DFT results

formula; symmetry; functional; result
C15 Co2Ta; -; r²SCAN; magnetic moment 1.04 μB/atom
Lu3CaSe4; No. 65; SevenNet-0 (machine-learned potential); bulk modulus 74 GPa